Calculated properties

[RuF(H2O)5]²⁺ dissolved in water, octahedral, doublet by ωB97M-V/SMD//B3LYP-D4 with no outer waters → partial charge on Ru from IAO population analysis 1.47 e, IAO charge q(F) of the ligand atom -0.62 e, mean IAO partial charge on the H₂O ligands 0.23 e, q_IAO(most positive H) 0.455 e, electron spin population at the ruthenium centre 0.90
aqueous [Ru(HO2)(OH)4(H2O)]⁻, octahedral, triplet, ligand bound by 1 O, protonated at O; ligand, in any protonation state: peroxide by ωB97M-V/SMD//B3LYP-D4 with no outer waters → partial charge on Ru from IAO population analysis 1.63 e, IAO-derived net charge of bound HO2 -0.59 e, mean IAO fragment charge per hydroxido ligand -0.55 e, q_IAO(H2O ligand) 0.15 e, q_IAO(most positive H) 0.436 e, electron spin population at the ruthenium centre 1.59